According to the study of a defect in HSE06 (with r2SCAN+rVV10's lattice and size correction), interstitial H in TiSn3O8 (space group P2) has a HSE06 donor level of Hi below the conduction band minimum of 0.71 eV, a HSE06 depth of the defect's deepest level from the nearer band edge of 0.71 eV and a formation energy of interstitial H⁺ at the valence band maximum (HSE06, relative to H2 gas) of -2.49 eV.
According to the study of a defect in HSE06 (with r2SCAN's lattice and size correction), interstitial H in NaNd3Al2O8 (space group Amm2) (remark: 4f levels left out) has a HSE06 donor level of Hi below the conduction band minimum of 1.12 eV, an EA − E_VBM of the defect (HSE06) of 3.51 eV, a HSE06 depth of the defect's deepest level from the nearer band edge of 1.12 eV and a formation energy of interstitial H⁺ at the valence band maximum (HSE06, relative to H2 gas) of -1.85 eV.